1. Al2Cu2Co (R3m, rhombohedral), +2% biaxial strain in the (0001) plane: PBE strain normal to the (0001) plane -1.264 %
2. SmCo2Al3 (P6/mmm), +0.5% biaxial strain in the (0001) plane: PBEsol strain normal to the (0001) plane -0.465 %
3. MoHfLi2O6 (R3, rhombohedral), -1.6% biaxial strain in the (0001) plane: PBEsol strain normal to the (0001) plane 0.448 %
4. GaAl4Sb5 (R3m), -0.75% biaxial strain in the (0001) plane: PBE strain normal to the (0001) plane 0.379 %
5. ordered In0.5Al0.5N (P3m1, trigonal), +1.6% biaxial strain in the (0001) plane: PBEsol strain normal to the (0001) plane -0.945 %
6. HfVSe4 (P-3m1), -1% biaxial strain in the (0001) plane: PBE+D3(BJ) strain normal to the (0001) plane 0.563 %
7. Sr2Cl2BrI (R3m, rhombohedral), +2.4% biaxial strain in the (0001) plane: PBE strain normal to the (0001) plane -4.103 %
8. boron monoarsenide (P63/mmc, hexagonal), +0.5% biaxial strain in the (0001) plane: r²SCAN+rVV10 strain normal to the (0001) plane 0.021 %
9. breithauptite (nickel monoantimonide) (P63/mmc, hexagonal), +1% biaxial strain in the (0001) plane: r²SCAN strain normal to the (0001) plane -0.842 %
10. hexagonal lithium iodide, -1.5% biaxial strain in the (0001) plane: PBEsol strain normal to the (0001) plane 1.521 %
11. NbMo3S4Se4 (P3m1), +1.5% biaxial strain in the (0001) plane: PBE+D3(BJ) strain normal to the (0001) plane -0.563 %
12. NbYBe2Si2 (P-3m1, trigonal), +1% biaxial strain in the (0001) plane: PBEsol strain normal to the (0001) plane -0.689 %
13. WNbS2Se2 (P3m1, trigonal), -1.6% biaxial strain in the (0001) plane: PBE+D3(BJ) strain normal to the (0001) plane 0.452 %
14. Cd2AsCl (P3m1, trigonal), -1.2% biaxial strain in the (0001) plane: PBE strain normal to the (0001) plane 1.315 %
15. ZrPCl (P3m1, trigonal), -1.2% biaxial strain in the (0001) plane: PBE+D3(BJ) strain normal to the (0001) plane 0.522 %
16. Sc2Se2Te (R3m), -0.5% biaxial strain in the (0001) plane: PBE+D3(BJ) strain normal to the (0001) plane 0.274 %